1. Sn2Ge3Si3 (No. 8), uniaxial strain ε = +1% along [100]: PBE unit cell dimension a 13.89 Å, length of lattice vector b 4.148 Å, c 7.189 Å, ρ 4.393 g/cc, avg. NN distance rNN 2.488 Å, shortest Ge–X distance (X in the first shell) 2.397 Å